Simulation summary

HfReTc [Imma] / r²SCAN / formation energy -0.38 eV/atom
Hf8Pd7BeSn8 [No. 216] / r²SCAN / formation energy -0.64 eV/atom
Sr3CrN3 [No. 176] / r²SCAN / formation energy -0.98 eV/atom
HgZn(CN)2I [No. 8] / r2SCAN+rVV10 / formation energy 0.11 eV/atom
LiSnAs [No. 160] / r²SCAN / formation energy -0.37 eV/atom
Rb2C6H [No. 166] / GGA-PBE / formation energy -0.04 eV/atom
MoC [No. 109] / r²SCAN / formation energy -0.14 eV/atom; vs observed: MoC (phase not stated): formation enthalpy = -2 kcal/mol (298 K)
CsB2C4 [P-6m2] / r²SCAN / formation energy 1.33 eV/atom